Simulation summary

We ran r²SCAN on PbZn$_{4}$Te$_{5}$ (No. 44) and found that its CBM effective mass is 0.76 mₑ.